Simulation summary

## amorphous InGaZnO4 (cooled at 270 K/ps), O atom (neighbours Ga at 1.96 Å (which has 4 O), Zn at 2.04 Å (4 O), Zn at 2.05 Å (4 O), In at 2.12 Å (5 O); 2.32 Å from the defect) at an O vacancy (charge +2; the missing O was bonded to 2 In and 1 Zn; nearest metals Zn at 2.0 Å, In at 2.5 Å, In at 2.6 Å, Zn at 2.8 Å and Zn at 3.0 Å)
r²SCAN with half a core hole results
remark: such values missed their lab check; a learned potential made the glass; includes a lasting rearrangement of the glass
shift of the onset of the O K-edge absorption (relative to the same atom without the defect): -0.09 eV
shift of the centroid of the O K-edge absorption (relative to the same atom without the defect): -0.39 eV